PET-OMat-S (machine-learned potential) predicts that a (10-10)-oriented Sc6FeSe2 surface in #189 (19.0 Å slab) has a γ_surf of 0.5 J/m2.
r2SCAN+D3(BJ) predicts that Na3BrI2 in #139 has a CBM effective mass of 0.31 m₀.